Computed values

- Na$_{2}$Nb$_{4}$O$_{7}$(SeO$_{3}$)$_{4}$ in P$\bar{1}$: HSE calculated bandgap energy 3.85 eV
- ordered Ca$_{2}$Mg$_{0.5}$Zn$_{0.5}$ in P4/mmm: r²SCAN absorption cross section per particle volume (C$_{abs}$/V) for a small sphere immersed in water, 400 to 700 nm 53 μm²/μm³, absorption cross section per particle volume (C$_{abs}$/V) for a small sphere immersed in water, 700 to 1350 nm 4.6 μm²/μm³
- RbTl2PaF8 in I-4m2: r²SCAN ΔE(VB1–VB2) 0.00 eV
- Cu$_{2}$MnGa intermetallic in Fm$\bar{3}$m: r²SCAN Cu–Ga nearest-neighbor distance 2.56 Å, Cu–Mn nearest-neighbor distance 2.56 Å
- TiRu$_{4}$Ga$_{3}$ intermetallic in I4/mmm: r²SCAN mean Bader basin volume V$_{Bader}$ of Ti 8.8 Å^3, mean Bader basin volume V$_{Bader}$ of Ru 16.7 Å^3, mean Bader basin volume V$_{Bader}$ of Ga 11.2 Å^3
- CaCu2Al9 in I41/amd: r²SCAN DOS at E$_{F}$ 0.39 per eV per atom
- ScTi$_{2}$Cu$_{4}$ intermetallic in I4/mmm: r²SCAN DOS at E$_{F}$ 0.53 per eV per atom
- cesium rubidium ruthenium oxide (CsRbRuO$_{4}$) in P2$_{1}$/m: r²SCAN occupation n_5p per Cs atom 5.9, DOS-weighted average of E − E$_{VBM}$ over occupied Cs 5p states -8.17 eV, occupation n_4p per Rb atom 6.0, DOS-weighted average of E − E$_{VBM}$ over occupied Rb 4p states -10.63 eV, occupation n_4d per Ru atom 5.5, DOS-weighted average of E − E$_{VBM}$ over occupied Ru 4d states -5.64 eV
- Sr2PtZrO6 in Fm-3m: r²SCAN highest ν$_{NQR}$(O) 1.83 MHz
- YBS3 in P21/c: r²SCAN formation energy from the elements -1.43 eV per atom
- Rb4OI2 in I4/mmm: r2SCAN+rVV10 shifted to the HSE06 gap calculated offset of the absorption onset above the band gap 0.61 eV, lowest photon energy with direct absorption coefficient α$_{dir}$ ≥ 10 μm⁻¹ 4.98 eV, direct absorption coefficient at 589 nm 0.39 per μm, maximum theoretical PV efficiency for a 0.5-micrometer-thick absorber (direct absorption only) 10.9 %
- CuP2O6 in C2/c: r²SCAN elastic constant C$_{11}$ 56.6 GPa, elastic constant C$_{12}$ 8.5 GPa, elastic constant C$_{13}$ 37.0 GPa, elastic constant C$_{22}$ 74.9 GPa, elastic constant C$_{23}$ 14.5 GPa, elastic constant C$_{33}$ 66.0 GPa
- lanthanum nickel silver phosphide (La$_{2}$Ni$_{4}$AgP$_{3}$) in P$\bar{4}$m2: r²SCAN mean ε2 over 800–2500 nm (interband only, no Drude term) 24
- Ba2Sc2Bi2P in I4/mmm: r2SCAN+rVV10 resistivity–mean free path product along the worst axis 58.5 ×10⁻¹⁶ Ω m²
- NaMgNiAtO$_{6}$ in P312: r2SCAN+U magnetization M 0.00 μ_B/atom
- hafnium manganese gallium germanide (HfMn$_{6}$GaGe$_{5}$) in P6mm: r²SCAN shear modulus of elasticity 97.2 GPa, modulus of elasticity 238 GPa, Poisson's ratio (μ) 0.22, density ρ 8.51 g/cm3, bulk modulus of elasticity 144 GPa, universal elastic anisotropy index 0.10